Computed values

compound	system	theory	remark	result
short-circuited Ru(0001)/Pca2_1-Hf0.5Zr0.5O2(111)/Ru(0001) heterostructure	6 cation planes thick, ordered alloy, hcp Ru strained to fit the film, abrupt single-domain model, polarization counted from cubic fluorite, with Sc in place of all the outermost cations and 1/2 O removed for each outermost cation at its top interface, at the top electrode	PBEsol with a finer k-mesh on r2SCAN+rVV10 geometries	the same calculation in r2SCAN+rVV10 missed its lab check; includes any change in the interface's bonding	ΔΦB for electrons (P away from electrode − P toward electrode) 0.05 eV
gas-phase abstraction SiH(N(CH3)2)3 + NH2 → Si(N(CH3)2)3 + NH3	-	PBE0-D3(BJ)//ωB97X-D3(BJ)	-	reaction enthalpy ΔHr (298 K) -60.2 kJ mol⁻¹
NbOI2-type TaOClI monolayer, Cl/I bridge-ordered, metals dimerized across Cl	in a form with the metals paired across the other halogen, from a polar start, on its own relaxed lattice	LDA	not checked against measurements; it has no polar well	total energy minus that of the polar form 63.30 meV per 8-atom cell
(2×2)-O/Ru(0001), 0.25 ML in hcp hollow sites	band of the C-H stretch of CH3 bonded to N (the 4th highest in wavenumber of 4 such; one mode per cell) at the reacting site after the step Hf(NMe2)4 → Hf(NMe2)3* + NMe2*, computational cell 1.0 nm² in area	r2SCAN+rVV10	such values missed their lab check in r2SCAN+rVV10; the product may have lower forms	harmonic vibrational frequency 2715 cm-1; anharmonic wavenumber ν̃_anh (Morse approximation) 2582 cm-1; harmonic vibrational frequency upon H-to-D isotopic substitution 1978 cm-1